DFT results

tetragonal SrCa2Au (space group P4mm) was studied in r2SCAN+SOC, where its formation energy equals -0.42 eV per atom.
Within PET-OMat-S (machine-learned potential), tetragonal MnVCo6Al4 (space group I4/mmm) is found to have a formation energy of -0.45 eV per atom.